Calculated properties

Crystal & Space group & System & Functional & Remark & Result \\
\hline
gaseous ZrCl3I & - & name: trichloroiodozirconium & binary-encounter-Bethe (BEB) theory on G0W0 levels//ωB97X-D3(BJ) & not checked against measurements & maximum total ionisation cross section by electron impact 19.4 Å²; E(σ_max) for electron-impact ionization 65 eV \\
monoclinic ZrO₂ & - & Ge_Zr-Fᵢ associate, charge 0, spin 1/2, about C1 symmetry, nucleus: O with 3 Zr at 2.06 to 2.14 Å, 2.49 Å from the atom with the most spin & HSE06 & a lower, rearranged state exists & smallest-magnitude principal value of the ¹⁷O hyperfine tensor -0.62 MHz; intermediate-magnitude principal value of the ¹⁷O hyperfine tensor -0.78 MHz; ¹⁷O HFC principal value Aii (greatest in magnitude) -19.2 MHz; core-polarization contribution to the ¹⁷O isotropic hyperfine coupling constant 4.95 MHz \\
In-Ga-Zn oxide (amorphous, 4:1:1 metal atomic ratio) & - & O atom (bonded to 2 In and 1 Ga; to 3 In without the defect; 3.26 Å from the defect) at interstitial H (charge +1; as a hydroxyl; nearest metals Ga at 2.7 Å, Ga at 2.7 Å, In at 2.8 Å, In at 2.8 Å and In at 3.0 Å) & LAK on r2SCAN geometries & such values missed their lab check; a learned potential made the glass; the sign means little, as η is near 1 & ¹⁷O NMR quadrupolar coupling parameter C_Q 2.67 MHz \\
non-crystalline In₂O₃ & - & 10 O atoms (those within 4 Å of the defect) at an O vacancy (charge 0; the missing O was bonded to 4 In; nearest metals In at 1.9 Å, In at 2.0 Å, In at 2.4 Å, In at 2.5 Å and In at 3.6 Å) & r²SCAN & not checked against measurements; a learned potential made the glass; it may ionize in a larger cell & mean initial-state chemical shift in O 1s binding energy with respect to the same sites in the defect-free host 0.13 eV \\
the reaction Ta(N(CH3)2)4(NH3)* → Ta(N(CH3)2)4(NH2)* + H* on N-terminated ε-TaN(10-11) & - & - & harmonic transition-state theory on rev-vdW-DF2 & this method missed its lab check on barriers & log10(kf/s⁻¹) at 200 °C 9.5; log10(kf/s⁻¹) at 300 °C 10.1; log10(kf/s⁻¹) at 400 °C 10.6; log10 of the backward rate constant in site⁻¹ s⁻¹ at 300 °C and unit coverages -5.9 \\
pristine am-Al₂O₃ surface & - & surface Al atom (bonded to 3 O, and to Cl of the adsorbate; 0.1 Å below the adsorbate-free surface's top heavy atom) beside reacted SiMe3Cl (split into C3H9Si (on O) and Cl (on Al)), coverage 0.90 per nm² & r2SCAN ΔSCF on r2SCAN+rVV10 geometries & its lab check passed, but had no case like this; one small patch, and a learned potential made the glass; other products may be lower & ΔBE(Al 2p3/2) vs. the substrate peak 0.02 eV; initial-state term of ΔEB(Al 2p3/2) relative to the substrate line -0.11 eV; screening component of the substrate-referenced aluminum 2p3/2 binding-energy shift 0.13 eV \\
aqueous cleavage of the Si-O bond of Si(CH₃)₂-O in the ring Si(CH₃)₂O(SiH₂O) (a cluster model of a low-k organosilicate) by HF₂⁻ & - & 3 further explicit waters, etchant at 1 mol/L, associative path & ωB97M-V/SMD//B3LYP-D4 & this method missed its lab check & gas-phase electronic term ΔE‡_gas of the Gibbs energy of activation at 25 °C -70.8 kJ/mol; continuum solvation contribution to the Gibbs energy of activation at 25 °C 46.1 kJ/mol; vibrational zero-point term in the activation Gibbs energy at T = 25 °C 6.4 kJ/mol; ΔH‡_thermal (25 °C, excl. ZPE) 1.3 kJ/mol; -TΔS term in the Gibbs free energy barrier at 25 °C 49.5 kJ/mol \\
a shorted capacitor of polar (Pca21) Hf0.5Zr0.5O2 (001) between Mo(110) electrodes & - & 8 cation planes thick, ordered alloy, bcc Mo strained to fit the film, abrupt single-domain model, polarization counted from cubic fluorite, with Zn in place of all the outermost cations and 1 O removed for each outermost cation at its top interface, polarized toward the top interface & r2SCAN+rVV10 & not checked against measurements; the film became distorted at an interface & out-of-plane polarization change ΔPz from cubic fluorite to the film-center structure at zero field 56.0 μC cm⁻²; electric displacement field (D) at the film midplane 56.2 μC cm⁻²; relative change in out-of-plane lattice spacing from bulk to film center at the same in-plane lattice -0.1 %; average out-of-plane polar cation–anion displacement in the bulk 0.29 Å \\
the reaction H2* → 2 H* on Si-terminated PtSi(011) (axes b < a < c) precovered with 15.8 Si per nm² & - & 1.58 nm² cell & rev-vdW-DF2 & this method missed its lab check on clean surfaces' barriers; the surface itself rearranges; the layer rearranges into a lower form than its reference; an adsorbed state may be short-lived; the search may have missed a lower arrangement of the layer & transition-state energy relative to the separately adsorbed products 1.88 eV \\
rock salt PbSe & Fm-3m, no. 225 & Ag_Pb & r2SCAN+rVV10 with HSE06 band edges + a hydrogenic model with r2SCAN's band mass & spin-orbit coupling matters here, and is left out; less sure for a partly filled d or f shell; this method missed its lab check & transition level ε(-1/0) measured from the VBM 0.00 eV; transition level ε(-1/0) measured down from the CBM 0.72 eV \\
amorphous InGaO_x (In/Ga = 3/1) & - & O atom (bonded to 3 In and 1 Ga at 1.90 to 2.35 Å), defect-free, quenched sample 8 & r²SCAN & such values missed their lab check; a learned potential made the glass & ¹⁷O NMR quadrupolar coupling parameter C_Q 1.49 MHz; EFG asymmetry parameter η 0.73 \\
VN & P-6m2 & Nb on V's site & r²SCAN & not checked against measurements & solution energy of Nb relative to bulk Nb and bulk V 0.67 eV \\